With r2SCAN meta-GGA, we obtain for Ta$_{2}$Ru$_{3}$Al (P4/mmm) a ΔH$_{f}$ of -0.61 eV per atom.

Calculations on SrCu$_{2}$SiS$_{4}$ (I$\bar{4}$2m) with N12 (remark: doubtful: it includes the strain energy of another functional's geometry) yield a ΔH$_{f}$ of -0.83 eV per atom.

With HLE16, we obtain for BaCaScTaO$_{6}$ (F$\bar{4}$3m) an orientationally averaged electronic relative permittivity ε$_{r}$,∞ of 4.538, a mean long-wavelength refractive index of 2.130 and a birefringence Δn (n$_{e}$ − n$_{o}$) of 0.000.

Calculations on a neutral Zr antisite on the Tl site in TlCuZrSe$_{3}$ (Cmcm) (pure-element reservoirs, 36-atom supercell) with GGA-PBEsol yield an energy of formation of -0.18 eV.